DFT results

formula; symmetry; case; experiment; method; remark; result
AgFeO2 (silver ferrite); -; film, in (001) orientation,, ≈10-Å-thick layer with the outermost Ag substituted by Cu, indices in the ordered crystal's lattice basis; -; DFT-PBEsol; -; calculated bandgap 0.0 eV
Zr5Si3; Fmmm; Ga replacing Si (9-fold site), substitution level 1/12; -; DFT-r2SCAN; -; ΔE_sub 0.9 eV
Hf4Pd; I4/mmm; Nb substituting for Hf (13-fold site), 1 in 20; -; SOGGA; -; ΔE_sub 0.6 eV
ScCuGa2(010) surface; Cmcm; 9.6 Å slab; -; DFT-r2SCAN; -; "average nearest-neighbour interatomic distance 2.570 angstrom; film thickness t from the outermost nuclear positions 7.786 angstrom; minimum distance between any two atoms 2.510 angstrom"
V2Al3; C2/m; -; -; DFT-PBEsol; doubtful: the average over energy may be far from the value at the Fermi level itself, and can even change the other way; N(E) within ~0.4 eV of E_F 0.492 states/eV per atom
Ca2Ti2SnO8; C2/m; (110) surface, 5.3 Å film; -; DFT-r2SCAN; -; calculated bandgap 3.8 eV
Y3PbC; Pm-3m; Sb substituting for Pb, 1 in 8; -; MGGAC; -; N(E) within ~0.4 eV of E_F 0.442 states/eV per atom
CoPt9Ni2; P4/mmm; -; -; DFT-r2SCAN; -; "unit cell dimension a 3.856 angstrom; c 11.58 angstrom"
SrCaPd4Sn2; P-6m2; In substituting for Sn, 1 in 8; -; vdW-DF2; doubtful: it includes the strain energy of another functional's geometry; ΔE_sub -0.1 eV
HPbOI; -; P substituting for O in a sheet, 16.7% P; -; DFT-HSE06; -; "calculated energy gap between occupied and unoccupied states 0.793 eV; maximum local spin moment 0.093 μB"
Hf2TaSSe5; -; 2D sheet; -; DFT-PBEsol; -; N(E) within ~0.4 eV of E_F 0.317 states/eV per atom
NbW2Mo3Co7; R3m; neutral Co-on-Nb antisite, 52-atom cell; -; BEEF-vdW; -; "N(E) within ~0.4 eV of E_F 1.293 states/eV per atom; spin polarization near the Fermi level -10.35 %; total magnetization of the cell 14.13 μB; maximum local spin moment 1.240 μB"
La3ZrSb5; P63/mcm; neutral vacant Sb site (7-fold site), 36-atom supercell, elemental reference states; -; DFT (LDA); doubtful: it includes the strain energy of another functional's geometry; formation enthalpy 2.3 eV
ordered AlP0.4Sb0.6(100) surface; I-4m2; 4.2 Å slab; -; HSE12s; doubtful: it includes the strain energy of another functional's geometry; surface energy γ 0.6 J m-2
Pd3PtS8; C2/m; -; -; DFT-HSE06; doubtful: it includes the strain energy of another functional's geometry; mixing energy relative to PtS2 and PdS2 in the Pnnm structure 5.760 meV per atom
Ca6ZrSe8; Fm-3m; -; -; HSE03; -; "calculated maximum gap around the Fermi energy 2.346 eV; calculated energy gap between occupied and unoccupied states 2.346 eV"
CuCoNiS4; Imma; neutral vacant Cu site, supercell size: 28 atoms; -; DFT-r2SCAN; -; "average nearest-neighbor outward relaxation at the defect site 0.019 angstrom; maximum change in position of a host atom 0.033 angstrom"
ordered SnS1.5Se0.5; Cm; 2D sheet, 2L; -; DFT (LDA); doubtful; electron affinity 5.7 eV
Sn3GeS4Se4; Pm; 2D sheet, 1L; -; HSEsol; -; calculated bandgap 1.2 eV
In5Ga3As5Sb3; Cm; neutral As-on-Sb antisite (site 1 of 3), 48-atom cell, from the pure elements; -; vdW-DF-cx; doubtful: it includes the strain energy of another functional's geometry; formation enthalpy -0.6 eV
Pd5Zn6(010) surface; C2/m; 12.8 Å slab; -; HISS; -; E_vac − E_F 4.5 eV
L12 ZrRh3; -; Hf replacing Zr, substitution level 1/8; -; DFT-r2SCAN; -; ΔE_sub -0.2 eV
Ca2Pd7GaP3; I-4m2; neutral Pd vacancy (site 3 of 4), 26-atom cell; -; WC; -; N(E) within ~0.4 eV of E_F 0.395 states/eV per atom
CoAl3(0001) surface; P63/mmc; 3.7 Å slab; -; BEEF-vdW; -; E_vac − E_F 4.1 eV
Fe2AlSi(110) surface; P4/mmm; 3.9 Å slab; -; DFT-PBEsol; -; "N(E) within ~0.2 eV of E_F 0.885 states/eV per atom; maximum local spin moment 1.739 μB"
ZrCuGaGe; P4/nmm; Zn replacing Cu, substitution level 1/8; -; r2SCAN+SOC; doubtful: it includes the strain energy of another functional's geometry; ΔE_sub 0.0 eV
TiCrAlC(11-20) surface; P-6m2; 7.3 Å slab; -; DFT (LDA); doubtful: the result may owe much to the strain of another method's geometry; E_vac − E_F 3.5 eV
wolframite-type gallium tantalate; P2/c; Ag replacing Ta, substitution level 1/8; -; r2SCAN+rVV10; -; ΔE_sub 13.2 eV
NaSbSeS; P2/m; -; -; LAK; doubtful; direction-averaged hole mass m_h (harmonic mean) 0.847 m₀
D022 titanium trialuminide; -; Hg replacing Al (site 1 of 2), substitution level 1/27; -; DFT-r2SCAN; -; N(E) within ~0.4 eV of E_F 0.456 states/eV per atom
BeP2 (beryllium diphosphide); C2/c; Br replacing P (site 2 of 5), substitution level 1/32; -; mBEEF; doubtful: it includes the strain energy of another functional's geometry; ΔE_sub 2.4 eV
ω-titanium(10-11) surface; -; 6.8 Å slab; Ti (phase not stated): mean surface energy = 1.7 J/m² (high temperature, printed temperature unit doubtful); DFT-r2SCAN; -; surface energy γ 2.2 J m-2